Q: What does PET-OMat-S (machine-learned potential) give for monoclinic ordered Ta₀.₅Nb₀.₅C (C2/m, no. 12) (remark: without LO-TO splitting)?
A: The highest Γ-point phonon frequency is 655 cm-1.

Task: estimate the r2SCAN meta-GGA result for monoclinic ordered Sc₀.₈Al₀.₂N (C2/m, no. 12).
Answer: cell volume per atom 11 Å3/atom